First-principles data

La-site vanadium in rhombohedral LaAlO3 in R-3c (1 in 8) was studied in r2SCAN (remark: doubtful: it includes the strain energy of another functional's geometry), where its substitution energy E_sub equals 5.27 eV.

P-site Se in CeRu2P2 in I4/mmm (1 in 10) was studied in r2SCAN (remark: doubtful), where its mean density of states in a window of roughly ±0.4 eV centred on E_F equals 1.393 states/eV per atom.

the (11-20) ZrAgAl surface in P6_3/mmc (6.8 Å film) was studied in r2SCAN, where its average nearest-neighbour interatomic distance equals 2.760 angstrom, its slab thickness between the outermost nuclei equals 4.751 angstrom and its closest atom–atom distance equals 2.644 angstrom.

the (001) HfSeTe surface in F-43m (10.9 Å film) was studied in PBEsol, where its computed bandgap equals 0.00 eV.

Within r2SCAN, Y3MnAlPS6 in P1 (close pair) (remark: not the ground state) is found to have a unit-cell edge length a of 6.211 angstrom, a b of 9.587 angstrom, a unit-cell parameter c of 9.605 angstrom and a d_min(P–P) of 3.501 angstrom.

Within HSE06, ScHf2N3 in P-3m1 is found to have a mean density of states in a window of roughly ±0.2 eV centred on E_F of 0.202 states/eV per atom.

ScZrGe in P4/nmm was studied in rev-vdW-DF2, where its mean density of states in a window of roughly ±0.2 eV centred on E_F equals 0.760 states/eV per atom.

Within HSE06, a neutral O vacancy (site 1 of 2) in LiBC2O4F2 in Cmcm (40-atom cell, from the pure elements) is found to have an energy of formation of 4.85 eV.

A neutral Ge vacancy in Na2CdGeO4 in I-4 (40-atom cell, from the pure elements) was studied in HSE06 (remark: doubtful: it includes the strain energy of another functional's geometry), where its energy of formation equals 12.28 eV.

Within SCAN+rVV10, a neutral Ti vacancy (site 4 of 5) in Ti12InSn3 in Pmmm (32-atom cell, from the pure elements) (remark: doubtful: it includes the strain energy of another functional's geometry) is found to have an energy of formation of 1.98 eV.

Within PBEsol, the (001) surface of Rb2TcBr2I4 in C2/m (6.3 Å film) (remark: doubtful: a label or description may not fit the structure that was computed) is found to have an electron work function of 5.09 eV.

Within LDA, a neutral Au vacancy (next to 1 Au, 4 Cu, 4 Sb and 1 Sn) in Au2Cu2SnSb in I4mm (30-atom cell) is found to have a mean density of states in a window of roughly ±0.4 eV centred on E_F of 0.343 states/eV per atom.